hybrid DFT (HSE06) predicts that the V_N–Ge_Al pair in 2H-aluminum nitride (charge -3, spin 1/2, about Cs symmetry, nucleus: N with 4 Al at 1.88 to 1.92 Å, 3.76 Å from the atom with the most spin, mean of 2 alike) has a nitrogen-14 hyperfine interaction tensor eigenvalue closest to zero of 9.55 MHz, a ¹⁴N principal hyperfine coupling constant (middle by magnitude) of 9.63 MHz, a largest-magnitude principal value of the ¹⁴N hyperfine tensor of 14.5 MHz and a core spin-polarisation contribution to the ¹⁴N Fermi contact term of -1.39 MHz.